We ran transition-state theory on rev-vdW-DF2//r²SCAN+rVV10 on the reaction O-[C3H9Si]* + Ru(EtCp)(NC4H4) → O-Ru(NC4H4)* + [C3H9Si]EtCp (Ru(EtCp)(NC4H4) = (ethylcyclopentadienyl)(pyrrolyl)ruthenium) at a full inhibitor layer of (dimethylamino)trimethylsilane (bound by SiMe3(NMe2) + H* → SiC3H9* + C2H7N; 2.8 per nm²), less one molecule per cell, on amorphous SiO₂ with 4.1 OH per 100 Å² of surface (1.45 nm² slab cell, gas phase at 10 Pa) (remark: not checked against measurements; a higher saddle may lie on the way; from a constrained structure, not a true saddle; one patch of a glass that a learned potential made; the slab has a lower form; with estimated vibrations) and found that its log₁₀ of the net reaction rate per surface site (s⁻¹) at 150 °C, side reactions ignored is -42.0, its log₁₀ of the net reaction rate per surface site (s⁻¹) at 250 °C, side reactions ignored is -34.4 and its log₁₀ of the net reaction rate per surface site (s⁻¹) at 350 °C, side reactions ignored is -29.2.
When the reaction RuO4 → RuO3* + O* at a full inhibitor layer of isopropanol (bound by iPrOH → C3H7O* + ½ H2; 3.4 per nm²) on clean Cu(111) (1.48 nm² slab cell, gas phase at 10 Pa) is calculated with transition-state theory on r²SCAN+rVV10 (remark: not checked against measurements; the inhibitors move aside, over an unknown barrier; with estimated vibrations), the Arrhenius activation energy of the surface reaction starting from the adsorbed state at 250 °C is 0.84 eV, the log10 of the pre-exponential factor for the reaction from the adsorbed state in s⁻¹ at 250 °C is 13.2, the log10 of the forward rate constant from the adsorbed state (s⁻¹) at 250 °C is 5.1, the log10 of the reverse rate constant in s⁻¹ at 250 °C is 6.6 and the lg(r_f / s⁻¹) per site, reverse reaction excluded, T = 250 °C is 4.2.